Calculated properties

[r²SCAN] Zr2Ir9Pt4Al5 (P4/mmm), (113) surface: surface energy σ = 2.37 J m-2
[r2SCAN+rVV10] Ru₂CsSb₂ (I4/mmm, No. 139): density = 6.99 g cm⁻³, cohesive energy = 4.16 eV per atom, DOS(E_F) = 0.658 per eV per atom
[VASP (PBEsol with hybrid band edges)] Ge grown at 900 °C and doped with Ga to 10^20 cm⁻³: log₁₀(p/cm⁻³) = 20.00, log10 dopant solubility [cm^-3] = 20.67, chemical potential excess over saturation = -0.464 eV
[r²SCAN] LiCuSe (P4/nmm): density = 5.24 g cm⁻³, energy relative to the most stable decomposition products = 29 meV per atom, cohesive energy = 3.43 eV per atom
[VASP (PBEsol with hybrid band edges)] BP, doped with 10^20.35 cm⁻³ Be, grown at 1100 °C with anion share 0.8: log₁₀(p/cm⁻³) = 20.13, acceptor level E_A = 0.0792 eV, log10 dopant solubility [cm^-3] = 18.54, chemical potential excess over saturation = 0.915 eV
[r²SCAN] calcium orthostannate (Pbam, No. 55): density = 4.79 g cm⁻³, energy relative to the most stable decomposition products = -26 meV per atom, cohesive energy = 5.42 eV per atom
[r²SCAN] cesium aluminum hydride (I4₁/amd, No. 141): density = 2.39 g cm⁻³, energy relative to the most stable decomposition products = -20 meV per atom, cohesive energy = 2.57 eV per atom
[r²SCAN] Ga₃Nb₂Hf₃ (P6₃/mcm, No. 193), (10-10) face: surface energy σ = 2.12 J m-2
[HSE] TaSrSbO₆ (P312, No. 149): calculated VBM–CBM gap = 4.72 eV
[ΔSCF r2SCAN with transition dipole from the orbitals] OV⁰ in 3C-SiC at (+1.8, +1.8, 0)% strain: radiative lifetime = 38.1 ns
[GGA-PBE] ThNa₂P₂ (P-3m1, No. 164): calculated VBM–CBM gap = 1.42 eV
[GGA-PBEsol] MoC gate on 1.8-nm-thick HfO₂ and 0.4-nm-thick SiO₂ with a capping plane containing 2 Al and an oxygen plane containing 2 N: interfacial work of separation = 6.94 J m-2